Simulation summary

## KBeP (space group C2/m, monoclinic)
r2SCAN+rVV10 results
bulk modulus: 32 GPa